Simulation summary

Crystal & Symmetry & Case & Functional & Remark & Substitution energy E$_{sub}$ [eV] \\
\hline
GaPSe$_4$ & No. 112 & Sb$_\text{Se}$, 1 in 32 & PET-OMat-S+D3(BJ) (machine-learned potential) & - & 1.2 \\
SrZnO2 & R-3m & S substituting for O, 1 in 14 & SevenNet-l3i5 (machine-learned potential) & - & 1.9 \\
HfS$_2$Se$_2$Ti & No. 12 & P$_\text{S}$, 1 in 12 & r2SCAN+D3(BJ) & - & 2.6 \\
CuPtTaZn & No. 216 & Fe$_\text{Pt}$, 1 in 8 & GGA-PBEsol & - & 1.4 \\
ordered HfS$_{1.5}$Se$_{0.5}$ & No. 156 & Cl$_\text{S}$ (site 1 of 3), 1 in 12 & PET-OMat-S+D3(BJ) (machine-learned potential) & - & -0.3 \\
Ir2NiCu2Al5 & Amm2 & Cd substituting for Al (next to 6 Al, 6 Cu and 2 Ni), 1 in 20 & r2SCAN+SOC & doubtful: it includes the strain energy of another functional's geometry & 0.8 \\
AuGaNi$_2$ & No. 123 & Pb$_\text{Ga}$, 1 in 8 & PET-OMat-S (machine-learned potential) & - & 1.7 \\
As$_2$CaGa$_2$ & No. 194 & In$_\text{Ga}$, 1 in 28 & AM05 & doubtful: it includes the strain energy of another functional's geometry & 0.2 \\
Al$_4$IrPt$_3$Y$_2$ & No. 115 & La$_\text{Y}$, 1 in 8 & HSE & - & 0.1 \\
Al$_5$V$_4$ & No. 139 & Mn$_\text{V}$, 1 in 12 & GGA-PBEsol & - & 0.3 \\
CaN$_4$Sr$_2$W & No. 31 & Ta$_\text{W}$, 1 in 4 & GGA-PBEsol & - & 0.7 \\
Ag$_2$LaY & No. 225 & Li$_\text{Ag}$, 1 in 16 & PET-OMat-S (machine-learned potential) & - & 0.7 \\
BaW4O12 & Im-3m & Ti substituting for W, 1 in 8 & HSE & doubtful: it includes the strain energy of another functional's geometry & -2.5 \\
Zr3Au2Al & Fd-3m & Zn substituting for Au, 1 in 8 & WC & doubtful: it includes the strain energy of another functional's geometry & 0.5 \\
Pd2Sn & Pnma & Pb substituting for Sn, 1 in 8 & r2SCAN+SOC & doubtful: it includes the strain energy of another functional's geometry & 0.9 \\
La$_4$Si$_5$Zn$_3$ & No. 187 & Ga$_\text{Zn}$ (site 1 of 2), 1 in 9 & HSE & - & -0.5 \\
Al$_2$CuYb & No. 12 & Sc$_\text{Yb}$ (20-fold site), 1 in 9 & HSE & doubtful: it includes the strain energy of another functional's geometry & 0.0 \\
Ba2MgAu & R3m & Zn substituting for Mg, 1 in 7 & GGA-PBEsol & - & -0.2 \\
AuBa$_2$ & No. 164 & Ag$_\text{Au}$, 1 in 9 & HSE & - & 1.2 \\
ordered Cd$_{0.5}$Zn$_{0.5}$Te & No. 5 & In$_\text{Cd}$ (site 2 of 3), 1 in 9 & r2SCAN+rVV10 & doubtful & 1.2 \\
As$_2$HfS$_2$Zr & No. 5 & P$_\text{As}$, 1 in 10 & r²SCAN & - & -0.2 \\
Pd$_2$Pt$_5$Y & No. 55 & Cu$_\text{Pd}$, 1 in 8 & HSE & - & -0.1 \\
Al$_4$GaIr & No. 70 & Ru$_\text{Ir}$, 1 in 4 & N12 & - & 1.1 \\
AlAs$_3$In$_4$N$_2$ & No. 8 & Si$_\text{In}$ (next to 4 As), 1 in 12 & r²SCAN & - & -0.1 \\